Q: What does r2SCAN meta-GGA give for the (111) surface of Mn7Fe in Fm-3m?
A: The surface energy σ is 1.80 J/m².

Task: estimate the r2SCAN meta-GGA result for PuFeAl in No. 12.
Answer: magnetic moment 1.15 μB per atom

Task: estimate the r2SCAN meta-GGA result for CuNbTe2 in No. 11.
Answer: degree of current spin polarization (negative when minority-spin dominated) 0.00 %

Q: What does HSE06 hybrid DFT give for rock-salt MgS in Fm-3m?
A: The theoretical smallest valence-to-conduction band separation at the same k-point is 4.83 eV.